crystal & case & functional & remark & r(Ni···C) of the scissile bond in the transition structure [Å] & modulus of the imaginary harmonic frequency of the transition structure on a rigid slab [cm⁻¹] & Q_ads^TS (Bader, net) [e] & zero-point energy correction to the forward activation energy [eV] \\
\hline
reaction Ni(CH3CH(CH2)CH3)Cl* → NiCl* + CH3CH(CH2)CH3* on Al-terminated Ni2Al3(10-11) & - & rev-vdW-DF2 & - & 2.50 & 59 & -2.84 & 0.00 \\
reaction Ni(CH2CHCH2)(Cp)* → Ni(CH2CHCH2)* + (Cp)* on Ni-terminated δ-Ni2Si(100) (axes b < a < c) precovered with 3.8 Cl per nm² & 1.05 nm² of surface per periodic cell & rev-vdW-DF2 & the layer rearranges into a higher form than its reference, and a lower one may exist; close to its periodic image, so may depend on the cell's size; DFT didn't follow the whole path & 2.42 & 54 & -0.25 & 0.00 \\